DFT results

Task: estimate the r2SCAN+rVV10 result for polar Pca2₁ Hf0.5Zr0.5O2 containing Mg on 3.12% of cation sites together with compensating O-site vacancies on 1.56% of O sites ((111) film at -2% biaxial strain, one quasi-random Zr16Hf15MgO63 cell).
Answer: mean Born effective charge of Mg 2.25 e, mean Born effective charge of Hf 5.21 e, mean Born effective charge of Zr 5.30 e and mean Born effective charge of O -2.62 e